Computed values

formula, case, functional, remark, "energy released on binding 2 free F atoms, for EF = E_VBM of amorphous InGaZnO4 [eV]", "E_bind(2 F) referenced to free atoms, positive for binding, at EF = midgap of a-InGaZnO4 [eV]"
"V_O + 2 F near the amorphous SiO2/amorphous InGaZnO4 interface, model 2", "a-InGaZnO4 side of interface 1, d = 0.5 Å", HISS, one site in one model; includes a wider rearrangement of the stack; a lower structure may be missing; not checked against measurements, 3.98, 7.53